Calculated properties

Compound, System, Functional, Quadrupolar coupling constant CQ of ¹¹⁵In [MHz], Spin-up minus spin-down electron count in the atom's Voronoi cell [electrons]
cubic In₂O₃, "Cr-on-In substitution (Cr(In)), charge 0, spin 3/2, on the In site with 6 O at a mean 2.18 Å, about S6 symmetry, nucleus: In with 6 O at 2.13 to 2.23 Å, 3.31 Å from the atom with the most spin, mean of 6 alike", DD-PBE0 on HSE06 geometries, 123, 0.005